Crystal; Case; Theory; Result
gaseous BH2(NH2); name: aminoborane; ωB97M-V without VV10//ωB97X-D3(BJ); electric dipole moment 1.90 D
gaseous Si2H4; name: disilene; ωB97M-V without VV10//ωB97X-D3(BJ); "electric dipole moment 0.00 D; rotationally averaged electronic polarisability in the static limit 11.1 Å^3"
gaseous Hf(BH4)4; from the crystal with space group P-43m, 1 formula unit per primitive cell, hypothetical packing copied from the Zr analogue; rev-vdW-DF2; "electric dipole moment 0.00 D; lowest harmonic vibrational wavenumber 203 cm^-1; mean Hf-B bond length 2.286 Å"
an isolated pair of neutral N and Sc atoms; lowest electronic state found, positive if the Sc end is positive; scalar-relativistic r2SCAN; "dipole moment at a separation of 0.9 Å 0.49 D; dipole moment at a separation of 1 Å 1.47 D; dipole moment at a separation of 1.1 Å 2.48 D; dipole moment at a separation of 1.2 Å 3.53 D; dipole moment at a separation of 1.3 Å 4.68 D; dipole moment at a separation of 1.4 Å 5.66 D"
gaseous Ru(cyclo[C(CH(CH2)(CH3))CHCHC(CH3)CHCH])(tmm); tmm: trimethylenemethane; ωB97X-D3(BJ); electric dipole moment 2.60 D
isolated As⁰–Tc⁰ atom pair; for the lowest state found, signed by the polarity of the technetium end; scalar-relativistic r2SCAN; "dipole moment at a separation of 1.3 Å -1.29 D; dipole moment at a separation of 1.4 Å -0.43 D; dipole moment at a separation of 1.5 Å 0.25 D; dipole moment at a separation of 1.6 Å 0.79 D; dipole moment at a separation of 1.8 Å 1.38 D; dipole moment at a separation of 2 Å 2.42 D"
gaseous Sc(SiMe3)Cl2; -; PBE0-D3(BJ); "molecular dipole moment 1.22 D; highest occupied molecular orbital (HOMO) energy -6.37 eV; calculated frontier orbital energy gap 3.63 eV; zero-point vibrational energy 296.6 kJ/mol; standard molar entropy at 298 K 485 J/(mol K); harmonic vibrational frequency of the most intense IR band 858 cm^-1"
isolated Ga⁰–Br⁰ atom pair; for the lowest state found, signed by the polarity of the bromine end; scalar-relativistic r2SCAN; dipole moment at a separation of 2 Å 0.05 D